When a Co atom occupying an Y lattice site (CoY) in bixbyite Y<sub>2</sub>O<sub>3</sub> (Y site with 6 O ligands, mean bond length 2.28 Å, net spin moment 3 μB when the charge is -1 and 2 μB when it is -2, metastable geometry at charge -1) is calculated with r²SCAN, the generalized coordinate change ΔQ, charge states -1/-2 is 6.81 amu^½ Å and the maximum ionic displacement between the -1 and -2 charge states is 0.82 Å. When Zn on Al's site next to a vacancy of N in wurtzite AlN (P63mc) (net spin 0 μB at charge 0 and 1 μB at charge -1) is calculated with r²SCAN, the generalized coordinate change ΔQ, charge states 0/-1 is 1.85 amu^½ Å and the maximum ionic displacement between the 0 and -1 charge states is 0.15 Å. When a Ca atom occupying a Sn lattice site (CaSn) in cassiterite (SnO<sub>2</sub>) (net spin moment: 1 μB for charge -1, 0 μB for charge -2) is calculated with HSE, the generalized coordinate change ΔQ, charge states -1/-2 is 3.07 amu^½ Å and the maximum ionic displacement between the -1 and -2 charge states is 0.16 Å. When a N atom occupying an O lattice site (NO) in anatase (TiO<sub>2</sub>) (net spin moment: 0 μB for charge +7, 1 μB for charge +6) is calculated with DD-r2SCAN (remark: it has rearranged away from the named sites; the same atoms are lower as another defect; one charge is never the lowest (negative U); an unsure charge correction), the generalized coordinate change ΔQ, charge states +7/+6 is 4.48 amu^½ Å and the maximum ionic displacement between the +7 and +6 charge states is 0.63 Å. When a P atom occupying an O lattice site (PO) in ZnO (total magnetic moment 0 μB for q = +5 and 1 μB for q = +4, metastable configuration at q = +5) is calculated with r²SCAN (remark: it has rearranged away from the named sites; the same atoms are lower as another defect; one charge is never the lowest (negative U); an unsure charge correction), the generalized coordinate change ΔQ, charge states +5/+4 is 6.36 amu^½ Å and the maximum ionic displacement between the +5 and +4 charge states is 0.52 Å. We ran HISS on an As atom occupying a Te lattice site (AsTe) in CdTe (net spin moment: 1 μB for charge 0, 0 μB for charge -1) (remark: one charge is never the lowest (negative U)) and found that its generalized coordinate change ΔQ, charge states 0/-1 is 4.69 amu^½ Å and its maximum ionic displacement between the 0 and -1 charge states is 0.29 Å. When a La atom occupying a Zr lattice site (LaZr) in HfZrO<sub>4</sub> (Pc) (net spin moment: 3 μB for charge +2, 2 μB for charge +1) is calculated with HSE (remark: the same atoms are lower as another defect; the spin is unsure), the generalized coordinate change ΔQ, charge states +2/+1 is 3.15 amu^½ Å and the maximum ionic displacement between the +2 and +1 charge states is 0.26 Å. When interstitial Si near the interface of Si4O5N2 on Si(001) (0.3 Å from interface 1 on the a-Si<sub>4</sub>O<sub>5</sub>N<sub>2</sub> side, q = +2: 1 N + 3 Si neighbours, q = -2: 1 O + 2 Si neighbours) is calculated with HSE (remark: one site in one model; one charge is only metastable; includes a wider rearrangement of the stack; the defect moves or rebonds away from this site; this method missed its lab check; includes rebonding), the offset ΔQ of the potential energy minima in the configuration coordinate diagram, 0/-2 is 14.8 amu^½ Å. When substitutional Ag (AgC) in diamond (C) (net spin moment: 1 μB for charge +2, 2 μB for charge +1) is calculated with HSE (remark: the spin is unsure), the generalized coordinate change ΔQ, charge states +2/+1 is 1.20 amu^½ Å and the maximum ionic displacement between the +2 and +1 charge states is 0.10 Å. We ran HSE on a near-interface O interstitial at Al<sub>2</sub>O<sub>3</sub> on Al<sub>0.25</sub>Ga<sub>0.75</sub>N(0001) (0.9 Å into the amorphous Al2O3 from interface 1, the Ga face, (0001), of Al0.25Ga0.75N against Al2O3, bonded to 3 Al at charge +1, bonded to 3 Al at charge -2) (remark: one site in one model; the defect moves or rebonds away from this site; this method missed its lab check; includes rebonding) and found that its offset ΔQ of the potential energy minima in the configuration coordinate diagram, 0/-2 is 10.4 amu^½ Å. We ran HSE on a Ge–Al defect pair (GeSi–AlSi) in 4H-SiC (hh configuration (hexagonal Si site + hexagonal Si site), total magnetic moment 1 μB for q = 0 and 0 μB for q = -1) (remark: the pair isn't bound at some charges) and found that its generalized coordinate change ΔQ, charge states 0/-1 is 0.46 amu^½ Å and its maximum ionic displacement between the 0 and -1 charge states is 0.03 Å. When an Al-on-As antisite (AlAs) in AlAs (net spin moment: 1 μB for charge -1, 0 μB for charge -2) is calculated with HISS, the generalized coordinate change ΔQ, charge states -1/-2 is 1.92 amu^½ Å and the maximum ionic displacement between the -1 and -2 charge states is 0.10 Å. We ran DD-r2SCAN on an As atom occupying an O lattice site (AsO) in α-Al<sub>2</sub>O<sub>3</sub> (R-3c) (net spin moment: 1 μB for charge 0, 0 μB for charge -1) and found that its generalized coordinate change ΔQ, charge states 0/-1 is 1.32 amu^½ Å and its maximum ionic displacement between the 0 and -1 charge states is 0.12 Å. We ran DD-r2SCAN on Ta on Ga's site in zinc-blende GaP (F-43m) (net spin 1 μB at charge +1 and 2 μB at charge 0) and found that its generalized coordinate change ΔQ, charge states +1/0 is 1.13 amu^½ Å and its maximum ionic displacement between the +1 and 0 charge states is 0.04 Å. When an interstitial Ni atom (Ni<sub>i</sub>) in monoclinic HfO<sub>2</sub> (P2<sub>1</sub>/c) (net spin moment: 1 μB for charge -1, 0 μB for charge -2) is calculated with HISS (remark: one charge is never the lowest (negative U)), the generalized coordinate change ΔQ, charge states -1/-2 is 6.98 amu^½ Å and the maximum ionic displacement between the -1 and -2 charge states is 0.78 Å. When a F atom occupying an O lattice site (FO) in alpha-BeO (total magnetic moment 1 μB for q = -2 and 0 μB for q = -3, metastable configuration at q = -3) is calculated with HSE (remark: one charge is never the lowest (negative U)), the generalized coordinate change ΔQ, charge states -2/-3 is 2.84 amu^½ Å and the maximum ionic displacement between the -2 and -3 charge states is 0.45 Å.